Simulation summary

crystal & symmetry & system & method & surface formation energy [J/m2] \\
\hline
Au$_{3}$Hf(001) surface & Pmmn, orthorhombic & terminated by 2 Au over HfAu & r2SCAN & 1.4 \\
La2FeAlO6 & R-3 & (10-11) surface, ending in O over half a plane of Al and LaO & r2SCAN+U & 1.8 \\
SmAu2Al2(100) surface & P4/nmm, no. 129 & SmAu2Al2 termination above SmAu2Al2 & r2SCAN & 1.4 \\
MnZrP(001) surface & Pnma, orthorhombic & terminated by Zr over P & r2SCAN & 2.1 \\
Ru$_{2}$BaP$_{2}$(101) surface & I4/mmm, tetragonal & terminated by half a plane of Ba over Ru & r2SCAN & 1.5 \\
La$_{5}$Si$_{2}$Bi$_{2}$(110) surface & Cmce, orthorhombic & terminated by half a plane of La over La and Si & r2SCAN+rVV10 & 1.0 \\
Al$_{4}$CoFe$_{3}$(104) surface & P4/mmm, tetragonal & terminated by Al4CoFe3 over Al4CoFe3 & r2SCAN & 2.1 \\
Ce3TiSb5 & P63/mcm & (10-10) surface, ending in Ce over Sb & r2SCAN+rVV10 & 0.8 \\
GeAs$_{2}$O$_{7}$(110) surface & P$\bar{1}$, triclinic & terminated by half a plane of O over As & r2SCAN & 0.7 \\
Tm2ZnS4 & Pnma & (001) surface, ending in Zn over half a plane of S, S and 4 Tm & r2SCAN & 0.8 \\
wurtzite beryllium telluride(11$\bar{2}$0) surface & - & terminated by BeTe over BeTe & r2SCAN & 0.4 \\
MgInGaF6 & P312 & (11-20) surface, ending in F over F and F & r2SCAN & 0.5 \\
BeCd$_{3}$Te$_{4}$(102) surface & I$\bar{4}$2m, tetragonal & terminated by Te over Cd$_{3}$BeTe$_{2}$ & r2SCAN+rVV10 & 0.4 \\
Sn$_{2}$Cu$_{2}$La$_{3}$(001) surface & Immm, orthorhombic & terminated by La over Sn & r2SCAN & 0.6 \\
Yb$_{2}$(C$_{2}$O$_{4}$)(HPO$_{3}$)$_{2}$·4H$_{2}$O(100) surface & P$\bar{1}$, triclinic & terminated by OH (out of OH$_{2}$) over H (out of OH$_{2}$) and O & r2SCAN & 0.4 \\
FeSr$_{4}$SbO$_{8}$(110) surface & Cmmm, orthorhombic & terminated by half a plane of Fe over Sr & r2SCAN+U & 1.2 \\